r2SCAN run on Cr3Si-type Mo3Si, neutral vacant Si site, 32-atom cell, Si-rich growth conditions (remark: doubtful: it includes the strain energy of another functional's geometry) finished: E_form = 3.4 eV
optB88-vdW run on C15 SrRh2, neutral vacant Sr site, 24-atom cell, Sr-rich growth conditions (remark: doubtful: it includes the strain energy of another functional's geometry) finished: E_form = 2.6 eV
r2SCAN run on Pt2Al3 (P-3m1), neutral Al-on-Pt antisite, 30-atom cell, Al-rich (remark: doubtful: it includes the strain energy of another functional's geometry) finished: E_form = 0.3 eV
PET-MAD-S 1.6 (machine-learned potential) run on Cd3BeS2Se2 (Cmm2), neutral F in an interstitial position, 32-atom supercell, referenced to the pure elements finished: E_form = -2.7 eV